Within PET-MAD-S 1.6 (machine-learned potential), YLiAu4 (space group R3m) is found to have a G_Hill of 29.75 GPa, an E_VRH of 80.96 GPa, a single-crystal elastic constant C11 of 149.2 GPa, a single-crystal elastic constant C12 of 90.15 GPa, a single-crystal elastic constant C13 of 64.28 GPa and a single-crystal elastic constant C33 of 141.2 GPa.

Within PET-OMat-S (machine-learned potential), SrLaAuGa (space group #216) is found to have a G_Hill of 18.52 GPa, an E_VRH of 49.24 GPa, a single-crystal elastic constant C11 of 64.47 GPa, a single-crystal elastic constant C12 of 40.10 GPa, a single-crystal elastic constant C44 of 24.51 GPa and an isotropic Poisson ratio (VRH) of 0.330.

Within DFT-PBEsol, In2AlAs2Bi (space group #8) is found to have a G_Hill of 23.84 GPa, an E_VRH of 61.93 GPa, an isotropic Poisson ratio (VRH) of 0.299, an isotropic aggregate VP of 3.764 km/s, a shear sound speed (polycrystalline) of 2.016 km/s and a Debye temperature from elastic constants of 218.1 K.

KRb2Cu3As2 (space group #166) was studied in PET-MAD-S 1.6 (machine-learned potential), where its G_Hill equals 6.01 GPa, its E_VRH equals 16.56 GPa, its single-crystal elastic constant C11 equals 33.49 GPa, its single-crystal elastic constant C12 equals 10.28 GPa, its single-crystal elastic constant C13 equals 19.07 GPa and its single-crystal elastic constant C33 equals 44.66 GPa.

Mg4SeTe3 (space group #65) was studied in DFT (r2SCAN), where its G_Hill equals 36.16 GPa, its E_VRH equals 88.63 GPa, its isotropic Poisson ratio (VRH) equals 0.226, its isotropic aggregate VP equals 4.670 km/s and its shear sound speed (polycrystalline) equals 2.780 km/s.

Within SevenNet-0 (machine-learned potential), MoCo2 (space group #227) is found to have a G_Hill of 63.72 GPa, an E_VRH of 177.0 GPa, a single-crystal elastic constant C11 of 329.9 GPa, a single-crystal elastic constant C12 of 233.4 GPa, a single-crystal elastic constant C44 of 76.78 GPa and an isotropic Poisson ratio (VRH) of 0.389.

Within MACE-MPA-0 (machine-learned potential), ZnB2SiO6 (space group #148) is found to have a G_Hill of 82.51 GPa, an E_VRH of 214.5 GPa, a single-crystal elastic constant C11 of 426.5 GPa, a single-crystal elastic constant C12 of 131.3 GPa, a single-crystal elastic constant C13 of 75.80 GPa and a single-crystal elastic constant C33 of 254.1 GPa.

Within PET-OMat-S+D3(BJ) (machine-learned potential), B7NP6 (space group #146) is found to have a G_Hill of 173.7 GPa, an E_VRH of 392.5 GPa, a single-crystal elastic constant C11 of 418.4 GPa, a single-crystal elastic constant C12 of 61.59 GPa, a single-crystal elastic constant C13 of 45.85 GPa and a single-crystal elastic constant C33 of 446.2 GPa.

Within PET-OMAD-S (machine-learned potential), Ta5WN6 (space group #174) is found to have a G_Hill of 174.7 GPa, an E_VRH of 440.8 GPa, a single-crystal elastic constant C11 of 496.4 GPa, a single-crystal elastic constant C12 of 230.0 GPa, a single-crystal elastic constant C13 of 168.4 GPa and a single-crystal elastic constant C33 of 651.8 GPa.

HfAuIn (space group #216) was studied in DFT-PBEsol, where its G_Hill equals 58.28 GPa, its E_VRH equals 151.5 GPa, its single-crystal elastic constant C11 equals 186.6 GPa, its single-crystal elastic constant C12 equals 95.90 GPa and its single-crystal elastic constant C44 equals 68.95 GPa.

In experiments on AlN (P63mc), the shear modulus is 130 GPa and the Young's modulus is 330 GPa (substrate ceramic). aluminum nitride (space group #136) was studied in PET-OMAD-S (machine-learned potential), where its G_Hill equals 92.02 GPa, its E_VRH equals 236.4 GPa, its single-crystal elastic constant C11 equals 244.8 GPa, its single-crystal elastic constant C12 equals 141.5 GPa, its single-crystal elastic constant C13 equals 129.0 GPa and its single-crystal elastic constant C33 equals 382.9 GPa.

Within MACE-MPA-0 (machine-learned potential), Li2Mg2TlGaO6 (space group #5) is found to have a G_Hill of 65.68 GPa, an E_VRH of 165.0 GPa, an isotropic Poisson ratio (VRH) of 0.257, an isotropic aggregate VP of 5.872 km/s, a shear sound speed (polycrystalline) of 3.360 km/s and a Debye temperature from elastic constants of 511.0 K.

Within DFT-PBEsol, KTlTe2 (space group I4/mcm) is found to have a G_Hill of 8.93 GPa, an E_VRH of 23.08 GPa, a single-crystal elastic constant C11 of 31.71 GPa, a single-crystal elastic constant C12 of 13.26 GPa, a single-crystal elastic constant C13 of 8.99 GPa and a single-crystal elastic constant C33 of 41.44 GPa.

Within DFT-PBEsol, Cd4S3Te (space group P3m1) is found to have a G_Hill of 15.50 GPa, an E_VRH of 42.43 GPa, a single-crystal elastic constant C11 of 76.07 GPa, a single-crystal elastic constant C12 of 46.40 GPa, a single-crystal elastic constant C13 of 38.50 GPa and a single-crystal elastic constant C33 of 87.51 GPa.

GaAlBN3 (space group #44) was studied in DFT-PBEsol, where its G_Hill equals 145.3 GPa, its E_VRH equals 362.3 GPa, its isotropic Poisson ratio (VRH) equals 0.246, its Vickers hardness (empirical model) equals 21.95 GPa and its isotropic aggregate VP equals 9.733 km/s.

Sr2F2ClBr (space group P4mm) was studied in DFT-PBEsol, where its G_Hill equals 23.73 GPa, its E_VRH equals 61.13 GPa, its single-crystal elastic constant C11 equals 88.53 GPa, its single-crystal elastic constant C12 equals 28.11 GPa and its single-crystal elastic constant C13 equals 37.95 GPa.

Within SevenNet-0 (machine-learned potential), ScPt2In (space group Cmcm) is found to have a G_Hill of 28.90 GPa, an E_VRH of 81.38 GPa, an isotropic Poisson ratio (VRH) of 0.408, an isotropic aggregate VP of 3.791 km/s, a shear sound speed (polycrystalline) of 1.493 km/s and a Debye temperature from elastic constants of 193.6 K.

Within GAM, NbOsP (space group #216) is found to have a G_Hill of 74.91 GPa, an E_VRH of 201.3 GPa, a single-crystal elastic constant C11 of 279.6 GPa, a single-crystal elastic constant C12 of 182.2 GPa, a single-crystal elastic constant C44 of 100.0 GPa and an isotropic Poisson ratio (VRH) of 0.344.

Cs2Au2ZnHgTe4 (space group #21) was studied in PET-OMAD-S (machine-learned potential), where its G_Hill equals 4.39 GPa, its E_VRH equals 12.06 GPa, its frequency of the highest optical mode at Γ in the computed cell equals 198.9 cm⁻¹, its E_mix (ref. CsAuHgTe2 and CsAuZnTe2, both Cmme) equals 3.467 meV atom⁻¹, its isotropic Poisson ratio (VRH) equals 0.374 and its isotropic aggregate VP equals 1.786 km/s.

MgHg3Se4 (space group #215) was studied in PET-OMAD-S (machine-learned potential), where its G_Hill equals 14.18 GPa, its E_VRH equals 38.81 GPa, its single-crystal elastic constant C11 equals 59.60 GPa, its single-crystal elastic constant C12 equals 44.18 GPa, its single-crystal elastic constant C44 equals 21.30 GPa and its isotropic Poisson ratio (VRH) equals 0.369.

Within SevenNet-0 (machine-learned potential), Mo3Rh2Pt (space group #123) is found to have a G_Hill of 55.45 GPa, an E_VRH of 156.2 GPa, a single-crystal elastic constant C11 of 404.4 GPa, a single-crystal elastic constant C12 of 172.2 GPa, a single-crystal elastic constant C13 of 264.4 GPa and a single-crystal elastic constant C33 of 361.4 GPa.

Within PET-OMat-S (machine-learned potential), MoRh3Zn2 (space group #123) is found to have a G_Hill of 85.94 GPa, an E_VRH of 224.6 GPa, a single-crystal elastic constant C11 of 314.1 GPa, a single-crystal elastic constant C12 of 110.9 GPa, a single-crystal elastic constant C13 of 165.6 GPa and a single-crystal elastic constant C33 of 234.3 GPa.

K2CdBr3Cl (space group #8) was studied in PET-OMAD-S (machine-learned potential), where its G_Hill equals 7.96 GPa, its E_VRH equals 20.41 GPa, its frequency of the highest optical mode at Γ in the computed cell equals 214.1 cm⁻¹, its E_mix (ref. K2CdBr4 and K2CdCl4, both C2/m) equals 3.738 meV atom⁻¹, its isotropic Poisson ratio (VRH) equals 0.282 and its isotropic aggregate VP equals 2.694 km/s.

Na7TaO6 (space group #146) was studied in MACE-MPA-0+D3(BJ) (machine-learned potential), where its G_Hill equals 25.00 GPa, its E_VRH equals 67.04 GPa, its single-crystal elastic constant C11 equals 103.4 GPa, its single-crystal elastic constant C12 equals 70.24 GPa, its single-crystal elastic constant C13 equals 46.92 GPa and its single-crystal elastic constant C33 equals 99.66 GPa.

Within DFT-PBEsol, iron sulfarsenide (space group #14) (at 3 GPa) is found to have a G_Hill of 135.6 GPa, an E_VRH of 324.8 GPa, an isotropic Poisson ratio (VRH) of 0.198, an isotropic aggregate VP of 7.380 km/s and a shear sound speed (polycrystalline) of 4.530 km/s.

Within PET-OMAD-S (machine-learned potential), MgHg2Zn2S5 (space group #44) is found to have a G_Hill of 20.81 GPa, an E_VRH of 56.36 GPa, an isotropic Poisson ratio (VRH) of 0.354, an isotropic aggregate VP of 4.142 km/s, a shear sound speed (polycrystalline) of 1.969 km/s and a Debye temperature from elastic constants of 234.8 K.

KInSTe (space group #9) was studied in MACE-MPA-0 (machine-learned potential), where its G_Hill equals 7.93 GPa, its E_VRH equals 20.96 GPa, its isotropic Poisson ratio (VRH) equals 0.322, its isotropic aggregate VP equals 2.887 km/s, its shear sound speed (polycrystalline) equals 1.480 km/s and its Debye temperature from elastic constants equals 149.5 K.

MgRh2Si (space group #123) was studied in MACE-MPA-0 (machine-learned potential), where its G_Hill equals 65.19 GPa, its E_VRH equals 172.1 GPa, its single-crystal elastic constant C11 equals 291.4 GPa, its single-crystal elastic constant C12 equals 116.7 GPa, its single-crystal elastic constant C13 equals 124.2 GPa and its single-crystal elastic constant C33 equals 170.6 GPa.

Within DFT-PBEsol, Hg4Se3Te (space group #25) is found to have a G_Hill of 13.96 GPa, an E_VRH of 38.22 GPa, an isotropic Poisson ratio (VRH) of 0.369, an isotropic aggregate VP of 2.895 km/s, a shear sound speed (polycrystalline) of 1.319 km/s and a Debye temperature from elastic constants of 142.2 K.

CdIn2GeAs4 (space group #121) was studied in DFT (r2SCAN), where its G_Hill equals 29.53 GPa, its E_VRH equals 75.88 GPa, its single-crystal elastic constant C11 equals 86.46 GPa, its single-crystal elastic constant C12 equals 44.69 GPa, its single-crystal elastic constant C13 equals 46.37 GPa and its single-crystal elastic constant C33 equals 81.23 GPa.

Within PET-OMat-S (machine-learned potential), HgAlPSe (space group R3m) is found to have a G_Hill of 27.73 GPa, an E_VRH of 72.01 GPa, a single-crystal elastic constant C11 of 96.09 GPa, a single-crystal elastic constant C12 of 36.65 GPa, a single-crystal elastic constant C13 of 35.00 GPa and a single-crystal elastic constant C33 of 136.2 GPa.

Sr3Mg2Cu2As4 (space group #164) was studied in PET-OMat-S+D3(BJ) (machine-learned potential), where its G_Hill equals 42.04 GPa, its E_VRH equals 101.3 GPa, its single-crystal elastic constant C11 equals 125.2 GPa, its single-crystal elastic constant C12 equals 33.95 GPa, its single-crystal elastic constant C13 equals 28.86 GPa and its single-crystal elastic constant C33 equals 88.26 GPa.